Calculated properties

compound; symmetry; functional; average electron effective mass [m0]
monoclinic C₆H₄N₈O₃; C2/c; r2SCAN+rVV10; 6.90
monoclinic KTmSiS₄; P2₁; r2SCAN; 1.30
trigonal CsAgAl₂Cl₈; P3̄; r2SCAN+rVV10; 0.50
monoclinic K₂PuTiTe₄; P2/m; r2SCAN+rVV10; 4.90
cubic Ba₂GaUO₆; Fm3̄m; r2SCAN+U; 2.60
orthorhombic NaBH₄; -; r2SCAN; 0.71
NaBe2GaCl6; C2/c; r2SCAN; 3.30
tetragonal Ba₃Sc₂O₅Br₂; I4/mmm; r2SCAN+rVV10; 0.69
Sr2TaN3; Cmcm; r2SCAN; 0.55
trigonal AgCoInF₆; P3̄1c; r2SCAN+U; 0.52
K3Pm2TmTe6; C2/m; r2SCAN+rVV10; 0.49
monoclinic RbKSe₅; Cm; r2SCAN+rVV10; 0.54